* CrTa2NbC4 [R3m, No. 160], Zr substitutional on Nb, 1 out of 4: PBEsol+DMFT max. long-lived d moment (PM state) 1.589 μ_B, largest instantaneous d-electron local moment 2.380 μ_B
* In2Pd4SnSbBi2 [Cm, No. 8]: PET-OMat-S (machine-learned potential) B0 79 GPa
* CsMnBiCl6 [P312, No. 149]: r2SCAN+rVV10 net magnetic moment μ 0.56 μB per atom
* YAlSi2(10-11) [P-3m1, No. 164], thickness t = 13.5 Å: vdW-DF2 electron work function 4.11 eV